{"formula": "BaMgAu2Si2", "sg": "P-3m1, trigonal", "xc": "r²SCAN", "remark": "metallic, and in good metals electrons carry most of the heat", "electronic thermal conductivity by Wiedemann Franz at 300 K (PBEsol) [W/(m K)]": 18, "bulk over shear modulus": 2.00, "longitudinal sound speed [km/s]": 4.08, "transverse sound speed [km/s]": 2.23, "mean sound speed [km/s]": 2.49, "Debye temperature [K]": 266, "minimum lattice thermal conductivity [W/(m K)]": 0.61}
{"formula": "Y2Pt4P3", "sg": "I-4m2, tetragonal", "xc": "r²SCAN", "energy of formation [eV per atom]": -1.2}
{"formula": "Mg2Cr3O8", "sg": "P-1, triclinic", "xc": "r2SCAN+U", "elastic constant (C11) [GPa]": 320, "elastic constant (C12) [GPa]": 95.0, "elastic constant (C13) [GPa]": 106, "elastic constant (C22) [GPa]": 160, "elastic constant (C23) [GPa]": 118, "elastic constant (C33) [GPa]": 300}
{"formula": "CaY2Se4", "sg": "Imma, orthorhombic", "xc": "r2SCAN+rVV10", "energy of formation [eV per atom]": -2.2}